Computed values

Formula; Symmetry; Method; Result
MgGaAlTe4; I-4; r²SCAN+rVV10; "elastic constant C11 47.0 GPa; elastic constant C12 20.0 GPa; elastic constant C13 27.4 GPa; elastic constant C33 46.0 GPa; elastic constant C44 26.2 GPa; elastic constant C66 21.3 GPa"
Cs₃Ag₂HP₄O₁₄; P-1; r²SCAN; average volume per atom 17.0 Å3/atom